Computed values

We ran DFT-r2SCAN on Sc3Cu4Ge2 [P-62m] and found that its unscreened free-electron (Drude) plasma energy is 3.97 eV, its smallest eigenvalue of the unscreened plasma frequency tensor is 3.46 eV, its position of the lowest plasmon resonance is 15.39 eV, its fraction of incident sunlight absorbed by an opaque specimen is 47 %, its T_lum (film thickness 10 nm) is 24 % and its bandwidth of hyperbolic dispersion is 0.00 eV.

We ran r2SCAN+rVV10 on Pb5H2Cl12 [P-1] and found that its mean atomic volume is 26.1 A^3/atom.

When Np2AsON [P3m1] is calculated with DFT-r2SCAN, the Np 6d electron count per atom (filled states) is 1.9, the barycentre of the filled part of the Np 6d band referenced to the Fermi energy is -3.75 eV, the Np 5f electron count per atom (filled states) is 3.9, the barycentre of the filled part of the Np 5f band referenced to the Fermi energy is -1.16 eV, the As 4s electron count per atom (filled states) is 1.4 and the barycentre of the filled part of the As 4s band referenced to the Fermi energy is -10.07 eV.

We ran r2SCAN+rVV10 on Sr2CaTe3 [Immm] and found that its electron density-of-states effective mass is 0.90 m₀, its electron effective density of states (Nc) at 300 K is 2.1e+19 cm⁻³, its ΔE to next CB is 0.46 eV, its hole effective mass is 0.64 m₀, its density of states effective mass of holes is 1.1 m₀ and its Nv at 300 K is 2.9e+19 cm⁻³.

When Zr2Ta3W [R-3m] is calculated with DFT-r2SCAN, the unscreened free-electron (Drude) plasma energy is 3.86 eV, the position of the lowest plasmon resonance is 19.28 eV, the fraction of incident sunlight absorbed by an opaque specimen is 39 %, the T_lum (film thickness 10 nm) is 15 %, the bandwidth of hyperbolic dispersion is 0.00 eV and the interband ε2 averaged over 800–2500 nm is 44.

We ran r2SCAN+U shifted to the HSE06 gap on CsNiAsO4 [R-3] and found that its refractive index n (λ → ∞) is 1.74, its electronic dielectric constant is 3.04, its optical constant n at 589 nm is 1.77, its long-wavelength Δn is 0.021, its birefringence (λ = 589 nm) is 0.023 and its reciprocal dispersive power is 42.

We ran DFT-r2SCAN on Sr2Mg2Au [C2/c] and found that its first-neighbor distance r(Mg–Au) is 2.78 angstrom and its first-neighbor distance r(Sr–Au) is 3.30 angstrom.

When miguelromeroite (Mn5(HAsO4)2(AsO4)2·4H2O) is calculated with r2SCAN+U, the effective electron mass at 3° to the a* axis is 0.42 m₀, the electron mass 3° off the c-axis is 0.44 m₀ and the me* along b is 0.45 m₀.